DFT results

Compound; Symmetry; Method; Incompressibility [GPa]
InZnAgSe3; Cm; MACE-MPA-0+D3(BJ) (machine-learned potential); 53